Calculated properties

- MnS (manganese sulfide) in P6$_{3}$/mmc, +3.38% shear strain between [1-100] and [0001]: PBEsol net magnetic moment μ 0.00 μB per atom